When Mn on Ga's site next to interstitial N in wurtzite GaN [P63mc] (charge 0, spin 5/2, about C1 symmetry, nucleus: Mn with 5 N at 1.89 to 2.07 Å, part of the defect and with the most spin) is calculated with DD-PBE0 on HSE06 geometries (remark: not checked against measurements; a state with opposed spins is lower; not HSE06's ground state; the sign means little, as η is near 1), the ⁵⁵Mn quadrupole coupling constant C_Q is -27.7 MHz.